monoclinic tin(IV) fluoride (SnF4) [C2/c, monoclinic], pressurized to 4 GPa by rVV10 -> lowest zone-center optical phonon frequency (negative if imaginary) 110.4 1/cm
tetragonal lithium uranate (Li2UO4) [I4/mmm, tetragonal] by DFT (r2SCAN) -> lowest zone-center optical phonon frequency (negative if imaginary) -230.5 1/cm, one-third of the trace of the high-frequency dielectric tensor 3.829, n∞ (orientational average) 1.957, birefringence (ne − no) -0.256
monoclinic AlZr5C6 [C2/m, monoclinic] by PET-MAD-S 1.6 (machine-learned potential) -> lowest zone-center optical phonon frequency (negative if imaginary) 145.3 1/cm
Nb2Pb [I4/mmm] by PET-MAD-S 1.6 (machine-learned potential) -> lowest zone-center optical phonon frequency (negative if imaginary) 121.1 1/cm
tetragonal V7Co [I4/mmm, tetragonal] by hybrid DFT (HSE06) -> lowest zone-center optical phonon frequency (negative if imaginary) 135.6 1/cm
TaW3Pt2 [Cmmm] by DFT (PBEsol) -> lowest zone-center optical phonon frequency (negative if imaginary) 48.62 1/cm
orthorhombic ordered Cs1.5K0.5PdH2 [Amm2, orthorhombic] by DFT (PBEsol) -> lowest zone-center optical phonon frequency (negative if imaginary) 27.13 1/cm
hexagonal YCdAl [P6_3/mmc, hexagonal] by PET-OMat-S (machine-learned potential) -> lowest zone-center optical phonon frequency (negative if imaginary) -98.78 1/cm
orthorhombic Fe2SbO [Imma, orthorhombic] by CHGNet 0.3.0 (machine-learned potential) -> lowest zone-center optical phonon frequency (negative if imaginary) -144.7 1/cm
tetragonal Ti2Ru2In [P4/mbm, tetragonal] by PET-OMat-S (machine-learned potential) -> lowest zone-center optical phonon frequency (negative if imaginary) -75.75 1/cm
orthorhombic Mo3Ir4Co [Cmm2, orthorhombic] by MACE-MPA-0 (machine-learned potential) -> lowest zone-center optical phonon frequency (negative if imaginary) 57.08 1/cm
tetragonal UCo5Si3 [P4/mmm, tetragonal] by PET-OMat-S (machine-learned potential) -> lowest zone-center optical phonon frequency (negative if imaginary) 95.20 1/cm
tetragonal TiNb2Sn [P4_2/mmc, tetragonal] by HISS -> lowest zone-center optical phonon frequency (negative if imaginary) 81.90 1/cm
triclinic C17H10N5O8Te4 [P-1, triclinic] by HSE06+D3(BJ) (remark: doubtful: the cell isn't fully relaxed) -> lowest zone-center optical phonon frequency (negative if imaginary) 21.89 1/cm
NbRhCu2Ni2 [Imm2] by PET-OMat-S (machine-learned potential) -> lowest zone-center optical phonon frequency (negative if imaginary) 96.77 1/cm
Ge4RuCo4Ni [P4/mmm] by PET-OMat-S (machine-learned potential) -> lowest zone-center optical phonon frequency (negative if imaginary) 19.84 1/cm
orthorhombic HfCoGa2 [Cmcm, orthorhombic] by PET-OMat-S (machine-learned potential) -> lowest zone-center optical phonon frequency (negative if imaginary) 88.54 1/cm
TiO2 [P63/mmc] by DFT (PBEsol) -> lowest zone-center optical phonon frequency (negative if imaginary) 20.13 1/cm, one-third of the trace of the high-frequency dielectric tensor 3.209, n∞ (orientational average) 1.791, birefringence (ne − no) 0.007; vs experimental value: TiO2 (phase not stated): refractive index 2.9 (at 488 nm, 298 K), size of the birefringence 0.287 (single crystal); TiO2 (rutile, P42/mnm): electronic permittivity 7.37 (weighted mean over directions)
Al3S4 [Cmmm] by DFT (PBEsol) -> lowest zone-center optical phonon frequency (negative if imaginary) 107.7 1/cm
Ta8Nb2Pt [C2/m] by PET-OMat-S (machine-learned potential) -> lowest zone-center optical phonon frequency (negative if imaginary) 80.26 1/cm
CoPd2Zn [P4mm] by MACE-MPA-0 (machine-learned potential) -> lowest zone-center optical phonon frequency (negative if imaginary) 99.77 1/cm
hexagonal Nb2SiC [P6_3/mmc, hexagonal] by SevenNet-l3i5 (machine-learned potential) -> lowest zone-center optical phonon frequency (negative if imaginary) 88.16 1/cm
tetragonal ScGeTaO6 [P4_2nm, tetragonal] by SevenNet-0 (machine-learned potential) -> lowest zone-center optical phonon frequency (negative if imaginary) 77.96 1/cm
rhombohedral ordered HfGa0.5Al1.5 [R-3m, rhombohedral] by BEEF-vdW -> lowest zone-center optical phonon frequency (negative if imaginary) 106.4 1/cm
Co2Pt3Ni2 [Cm] by MACE-MPA-0 (machine-learned potential) -> lowest zone-center optical phonon frequency (negative if imaginary) 75.93 1/cm
thiourea (CH4N2S) [Pnma, orthorhombic], pressurized to 4.5 GPa by DFT-LDA -> lowest zone-center optical phonon frequency (negative if imaginary) 75.08 1/cm
tetragonal Nb2WGe2 [P4/mbm, tetragonal] by PET-OMat-S (machine-learned potential) -> lowest zone-center optical phonon frequency (negative if imaginary) 58.71 1/cm
tetragonal ordered WMn2Ge0.5Si0.5 [P4/mmm, tetragonal] by DFT (r2SCAN) -> lowest zone-center optical phonon frequency (negative if imaginary) 124.8 1/cm
AgIn3P2Te2 [P-4m2] by DFT (r2SCAN) -> lowest zone-center optical phonon frequency (negative if imaginary) 25.90 1/cm
NiAg8 [I4/mmm] by EAM (force field) -> lowest zone-center optical phonon frequency (negative if imaginary) 85.37 1/cm
tetragonal ZrMnPd6 [P4/mmm, tetragonal] by DFT (r2SCAN) -> lowest zone-center optical phonon frequency (negative if imaginary) 80.48 1/cm
monoclinic CuZnF5 [C2/m, monoclinic] by SevenNet-0 (machine-learned potential) -> lowest zone-center optical phonon frequency (negative if imaginary) -30.33 1/cm